DFT results

SevenNet-l3i5 (machine-learned potential) gives Al2NP (Pmn21) a volume of 14.5 Å³/atom.